First-principles data

Within MACE-MPA-0 (machine-learned potential), As substituting for Si (next to 4 Pd, 2 Pt and 2 Si) in PdPtSi2 in Pmc2_1 (1 of 16 replaced) is found to have a substitution energy of 0.66 eV.
P substituting for S (next to 3 W) in NbS4W in P-6m2 (1 of 16 replaced) was studied in MACE-MPA-0 (machine-learned potential) (remark: doubtful: it includes the strain energy of another functional's geometry), where its substitution energy equals 1.28 eV.